WSe3 (space group Im-3), under biaxial strain of -3% in the (001) plane, other dimensions fixed by MACE-MPA-0 (machine-learned potential) → energy relative to the unstrained cell 22.45 meV/atom, mean in-plane stress, positive in tension -5.919 GPa
LiCuSc2Se4 (space group I-42m) by PBEsol (remark: without LO-TO splitting) → highest zone-center phonon 324 cm-1
B2S3 (space group Cmc21), uniaxial strain ∥ [100]: +0.5% by r2SCAN+D3(BJ) → static dielectric constant 8.0
Bi2O2Se (space group I4/mmm), -1.5% biaxial strain in the (110) plane by HSE06 → computed band gap 1.16 eV
BaHfP2 (space group C2/m) by HSEsol+SOC → density of states within about 0.4 eV of the Fermi level 0.117 states/eV per atom
Ca2IrAgC (space group P4/mmm) by PBEsol → formation energy -0.26 eV/atom
Ta2W3Ti4 (space group P-3m1) by HISS (remark: doubtful) → density of states within about 0.2 eV of the Fermi level 1.093 states/eV per atom
MgSnO2 (space group I4mm), under biaxial strain of +0.5% in the (100) plane by B3LYP → computed band gap 3.40 eV